Simulation summary

LDA gives the Ca₂NH(101̄0) surface in No. 164 (film 12.0 angstroms in thickness) a valence band maximum below the vacuum level of 2.30 eV.